Computed values

Ru [P6_3/mmc], substitutional-interstitial Cu-H pair (Cu on the Ru site), supercell size: 96 sites
functional: r²SCAN
remark: not checked against measurements
maximum binding energy among the configurations examined (attraction positive): 0.063 eV

Al [Fm-3m], pair of substitutional Ti and P atoms on the Al sublattice, supercell of 108 sites, pair distance 4.66 Å, ideal sites 4.88 Å apart, 2 shared host neighbours
functional: PBEsol on rescaled r2SCAN geometries
remark: the same calculation in r2SCAN missed its lab check on indium's pairs in Cu and Ag
binding energy (positive for attraction): 0.045 eV

Mo [Im-3m], pair of oxygen interstitials, 108-site cell, pair separation 2.30 Å, 2 common host neighbours, 4 Mo neighbours for each O
functional: PBEsol on rescaled r2SCAN geometries
remark: not checked against measurements; the interaction reaches far, so further shells and periodic images may matter
binding energy (positive for attraction): 0.904 eV

one Ca atom on free-standing monolayer 1T-SnS2 with two S vacancies, one in each face and as close as they can be
functional: RPBE on r2SCAN+rVV10 geometries
remark: the same calculation in r2SCAN+rVV10 missed its lab check
depth of the deepest binding site below the free-atom energy (positive if bound): 3.97 eV
energy change from an adatom on the pristine sheet to the most stable site: -0.68 eV

single Re atom on free-standing ML 1H-WS2 with an in-plane S divacancy, both vacancies in the top face at adjacent sites
functional: HSE06+rVV10 on r2SCAN+rVV10 geometries
remark: the same calculation in r2SCAN+rVV10 missed its lab check
depth of the deepest binding site below the free-atom energy (positive if bound): 4.72 eV
E_TS (through-sheet penetration, free atom = 0): -0.99 eV
energy change from an adatom on the pristine sheet to the most stable site: -3.89 eV
energy difference between the penetration transition state and an adatom on the pristine sheet, positive if the transition state is higher: -0.15 eV

Cu [Fm-3m], Mo–Mo solute pair (both atoms on Cu lattice sites), supercell size: 108 sites
functional: r²SCAN
remark: this method missed its lab check on indium's pairs in Cu and Ag; the interaction reaches far, so further shells and periodic images may matter
maximum binding energy among the configurations examined (attraction positive): 1.133 eV

RuAl [Pm-3m], pair of carbon interstitials, CsCl prototype, 108-site supercell, pair distance 3.64 Å, 1 common host neighbour, both C coordinated by 2 Al and 4 Ru
functional: r²SCAN
remark: not checked against measurements
binding energy (positive for attraction): -0.142 eV

one Zr atom on free-standing monolayer 1T-ZrS2 with two S vacancies, one in each face and as close as they can be
functional: r2SCAN+rVV10
remark: this method missed its lab check; the empty opening is metastable
depth of the deepest binding site below the free-atom energy (positive if bound): 6.15 eV
E_TS (through-sheet penetration, free atom = 0): -3.81 eV
relative energy of the deepest site (zero: Zr atom in its bulk): -0.19 eV
formation energy of the pass-through transition state, referenced to bulk Zr: 2.15 eV
energy change from an adatom on the pristine sheet to the most stable site: -0.75 eV
energy difference between the penetration transition state and an adatom on the pristine sheet, positive if the transition state is higher: 1.59 eV